Calculated properties

r²SCAN+rVV10 gives monoclinic U2AgRb3Se6 [No. 12] a net moment of 0.3 μB/atom.
r²SCAN+U predicts that NiRhF6 [R-3] has a net moment of 0.4 μB/atom.
r2SCAN meta-GGA gives cubic SnPtCoSc [No. 216] a net moment of 0.5 μB/atom.
r²SCAN+rVV10 predicts that orthorhombic ZnBa3 [No. 63] has a net moment of 0.2 μB/atom.
r2SCAN meta-GGA gives tetragonal NiTiY [No. 129] a net moment of 0.0 μB/atom.
r2SCAN meta-GGA predicts that LaCoIr2Al4 [R-3m] has a net moment of 0.0 μB/atom.
r²SCAN+U+rVV10 gives tetragonal MnCa2O3Cl [No. 129] a net moment of 0.0 μB/atom.
r2SCAN meta-GGA gives rhombohedral AcCu3Rb2F12 [No. 166] a net moment of 0.2 μB/atom.